Simulation summary

At the r2SCAN with HSE06's shift level, silicon barium oxide glass (Ba/(Si+Ba) = 0.11) (remark: a learned potential made the glass) shows a computed E_Tauc of 6.74 eV and a n at 633 nm of 1.508.

According to r2SCAN with HSE06's shift, amorphous Sb46Ge13Se41 (remark: a learned potential made the glass; this method failed a lab check: Tauc gap, between like materials) has a computed E_Tauc of 0.573 eV.

According to r2SCAN, SiAlBON glass (24.9 at.% Si, 11.1 at.% Al, 3.6 at.% B, 38.1 at.% O and 22.4 at.% N) (remark: a learned potential made the glass) has an ε(0) of 6.52.

At the r2SCAN+rVV10 level, amorphous Ti46Hf27Zr27 oxide (remark: a learned potential made the glass) shows a dens. of 5.981 g/cm^3, a Young modulus of 132 GPa, an average coordination number of the cations of 6.20, an average nearest-neighbor bond length of 2.047 Å and a per-atom formation energy of -3.51 eV atom⁻¹.

According to r2SCAN, aluminum magnesium oxide glass (Mg/(Al+Mg) = 0.2) (remark: a learned potential made the glass) has an ε(0) of 8.56.

According to r2SCAN+rVV10, Ge–As–Te–S glass (29 at.% Ge, 40 at.% As, 18 at.% Te and 13 at.% S) (remark: a learned potential made the glass) has a dens. of 4.842 g/cm^3, a Young modulus of 32.8 GPa, a mean coordination number of 2.99, an average nearest-neighbor bond length of 2.495 Å and a per-atom formation energy of 0.0239 eV atom⁻¹.

According to r2SCAN+rVV10, Sn-In-Zn-O glass (cation ratio Sn:In:Zn = 68:21:11) (remark: a learned potential made the glass) has a dens. of 6.638 g/cm^3, a Young modulus of 122 GPa, an average coordination number of the cations of 5.67, an average nearest-neighbor bond length of 2.082 Å and a per-atom formation energy of -1.74 eV atom⁻¹.

According to r2SCAN with HSE06's shift, Zn-In-Sn-O glass (cation ratio Zn:In:Sn = 63:26:11) (remark: a learned potential made the glass) has a n at 633 nm of 2.135.

According to r2SCAN with HSE06's shift, Sb–Te–Se glass (33 at.% Sb, 35 at.% Te and 32 at.% Se) (remark: a learned potential made the glass; this method failed a lab check: Tauc gap, between like materials) has a computed E_Tauc of 0.877 eV.

At the r2SCAN+rVV10 level, amorphous Hf52Zr31Ta17 oxide (remark: a learned potential made the glass) shows a dens. of 7.961 g/cm^3, a Young modulus of 139 GPa, an average coordination number of the cations of 6.38, an average nearest-neighbor bond length of 2.095 Å and a per-atom formation energy of -3.57 eV atom⁻¹.

According to r2SCAN, ZrBaON glass (28.4 at.% Zr, 9.5 at.% Ba, 54.1 at.% O and 8.1 at.% N) (remark: a learned potential made the glass) has an ε(0) of 22.0.

According to r2SCAN, Sn-Zr-O glass (cation ratio Sn:Zr = 77:23) (remark: a learned potential made the glass) has an ε(0) of 16.4.

According to r2SCAN, W–Ta–N glass (54 at.% W, 33 at.% Ta and 13 at.% N) (remark: a learned potential made the glass) has a dens. of 16.87 g/cm^3, a mean coordination number of 11.8, an average nearest-neighbor bond length of 2.847 Å and a per-atom formation energy of 0.0598 eV atom⁻¹.

According to r2SCAN with HSE06's shift, lanthanum aluminum titanium yttrium oxide glass (Al/(La+Al+Ti+Y) = 0.33, Ti/(La+Al+Ti+Y) = 0.19, Y/(La+Al+Ti+Y) = 0.09) (remark: a learned potential made the glass) has a computed E_Tauc of 4.74 eV and a n at 633 nm of 1.983.

At the r2SCAN level, SiCaON glass (29.5 at.% Si, 13.2 at.% Ca, 27.5 at.% O and 29.8 at.% N) (remark: a learned potential made the glass) shows an ε(0) of 9.50.

At the a learned potential level, amorphous Al60Si40 oxynitride with 17% N shows a dens. of 2.763 g/cm^3, a number density (ρN) of 82.19 atoms/nm³ and an average coordination number of the cations of 4.211.

According to r2SCAN+rVV10, aluminum lanthanum titanium oxide glass (La/(Al+La+Ti) = 0.16, Ti/(Al+La+Ti) = 0.11) (remark: a learned potential made the glass) has a dens. of 3.994 g/cm^3, a Young modulus of 134 GPa, an average coordination number of the cations of 5.18, an average nearest-neighbor bond length of 1.993 Å and a per-atom formation energy of -3.35 eV atom⁻¹.

According to r2SCAN+rVV10, Si–N–O glass (53 at.% Si, 39 at.% N and 8 at.% O, density 2.788 g/cm³) (remark: a learned potential made the glass) has a Young modulus of 203 GPa, a mean coordination number of 3.46, an average nearest-neighbor bond length of 1.880 Å, a per-atom formation energy of -0.980 eV atom⁻¹ and a pressure P of -1.8 GPa.

According to r2SCAN+rVV10, Zn-doped In2O3 glass (22 cation % Zn) (remark: a learned potential made the glass) has a dens. of 6.697 g/cm^3, a Young modulus of 110 GPa, an average coordination number of the cations of 5.32, an average nearest-neighbor bond length of 2.132 Å and a per-atom formation energy of -1.74 eV atom⁻¹.

At the r2SCAN level, SiAlON glass (32.5 at.% Si, 8.1 at.% Al, 23.8 at.% O and 35.6 at.% N) (remark: a learned potential made the glass) shows an ε(0) of 7.48.

According to r2SCAN with HSE06's shift, zinc tin tungsten oxide glass (Sn/(Zn+Sn+W) = 0.33, W/(Zn+Sn+W) = 0.05) (remark: a learned potential made the glass) has a n at 633 nm of 2.064.

At the r2SCAN with HSE06's shift level, germanium zirconium aluminum oxide glass (Zr/(Ge+Zr+Al) = 0.3, Al/(Ge+Zr+Al) = 0.18) (remark: a learned potential made the glass) shows a computed E_Tauc of 5.09 eV and a n at 633 nm of 1.866.

According to r2SCAN+rVV10, amorphous B56Si44 oxynitride with 6% N (remark: a learned potential made the glass) has a dens. of 2.114 g/cm^3, a Young modulus of 44.4 GPa, an average coordination number of the cations of 3.43, an average nearest-neighbor bond length of 1.506 Å and a per-atom formation energy of -2.60 eV atom⁻¹.

At the r2SCAN+rVV10 level, As–Sb–Se glass (24 at.% As, 7 at.% Sb and 69 at.% Se) (remark: a learned potential made the glass) shows a dens. of 4.532 g/cm^3, a Young modulus of 15.1 GPa, an average nearest-neighbor bond length of 2.460 Å and a per-atom formation energy of -0.0271 eV atom⁻¹.

At the r2SCAN with HSE06's shift level, zinc germanium tin gallium oxide glass (Ge/(Zn+Ge+Sn+Ga) = 0.24, Sn/(Zn+Ge+Sn+Ga) = 0.23, Ga/(Zn+Ge+Sn+Ga) = 0.08) (remark: a learned potential made the glass) shows a n at 633 nm of 1.930.

At the r2SCAN with HSE06's shift level, Si0.227B0.697N0.076:H glass (34 at.% H, density 1.673 g/cm³) (remark: a learned potential made the glass; this method failed a lab check: refractive index) shows a n at 633 nm of 2.625.

At the r2SCAN with HSE06's shift level, lanthanum strontium oxide glass (Sr/(La+Sr) = 0.42) (remark: a learned potential made the glass) shows a computed E_Tauc of 4.37 eV and a n at 633 nm of 1.981.

At the r2SCAN level, tantalum hafnium oxide glass (Hf/(Ta+Hf) = 0.11) (remark: a learned potential made the glass) shows an ε(0) of 18.4.

At the r2SCAN level, titanium zirconium oxide glass (Ti0.71Zr0.29O2) (remark: a learned potential made the glass) shows an ε(0) of 27.1.

According to r2SCAN with HSE06's shift, aluminum boron phosphorus silicon oxide glass (B/(Al+B+P+Si) = 0.23, P/(Al+B+P+Si) = 0.22, Si/(Al+B+P+Si) = 0.12) (remark: a learned potential made the glass) has a computed E_Tauc of 6.96 eV and a n at 633 nm of 1.510.

At the r2SCAN+rVV10 level, As–S glass (21 at.% As and 79 at.% S) (remark: a learned potential made the glass) shows a dens. of 2.524 g/cm^3, a Young modulus of 10.4 GPa, a mean coordination number of 2.21, an average nearest-neighbor bond length of 2.184 Å and a per-atom formation energy of 0.00906 eV atom⁻¹.

At the r2SCAN with HSE06's shift level, amorphous Hf65Zr35 oxynitride with 40% N (remark: a learned potential made the glass) shows a computed E_Tauc of 3.23 eV and a n at 633 nm of 2.461.